First-principles data

compound, space group, system, theory, result
monoclinic FeAl3O6, Pm, -, HSE06 hybrid DFT, calculated Eg 3.85 eV
tetragonal BaCu2(BO3)2, I4/mcm, -, r2SCAN meta-GGA, highest magnetic moment on any atom 0.64 μ_B; μ0M 0.00 T; energy by which FM order is favored over the best competing order -18 meV per magnetic atom
Au2O(BO3), C2/m, -, HSE06 hybrid DFT, calculated Eg 2.38 eV
Sr7Hg4Cd3, P4/mmm, -, r2SCAN meta-GGA, formation energy per atom -0.48 eV per atom
Fe3Co4Al, Im-3m, "double counting: fixed, kelvin: 1200", "PBEsol+DMFT at 1200 K with a fixed double counting, paramagnetic", "DMFT bandgap Eg in the PM phase 0.0 eV; DMFT long-time local moment along one axis in the paramagnetic state, maximum over sites 2.3 μ_B; max. local √⟨m_z²⟩ (DMFT) 2.59 μ_B"
trigonal AgAu2In2, P-3m1, -, r2SCAN meta-GGA, volume 21.2 Å3/atom
cubic Na2CoF4, Fd-3m, -, r2SCAN+U, volume 13.1 Å3/atom
orthorhombic K2BeGe3, Imm2, -, HSE06 hybrid DFT, calculated Eg 0.36 eV
Rb5KO3, Amm2, -, r2SCAN meta-GGA, magnetization M 0.00 μB/atom
cubic Be3Sc2F12, P213, -, PBE0, calculated direct band gap 10.24 eV; ρ 2.18 g cm⁻³; decomposition energy ΔEd (compound minus competing phases) 8 meV/atom
hexagonal LuPtAs, P63/mmc, -, GGA-PBE, ρ 12.53 g cm⁻³; decomposition energy ΔEd (compound minus competing phases) 33 meV/atom; cohesive energy per atom 5.34 eV per atom; DOS at EF 0.22 per eV per atom
triclinic LiTl2Br6, P-1, -, r2SCAN+rVV10, formation energy per atom -0.83 eV per atom